Calculated properties

AgUBr6 in C2 was studied in r2SCAN+rVV10, where its ΔHf equals -1.19 eV atom⁻¹. Within r2SCAN+rVV10, In4Bi2S9 in P2_1/m, monoclinic is found to have a bulk modulus K of 38 GPa.